First-principles data

interface between Sc₅Pb₃ and AlGaSb₂(001)
functional: r²SCAN with HSE06 band edges
remark: this method failed its lab check
electron barrier height: 0.21 eV
hole barrier height: 0.64 eV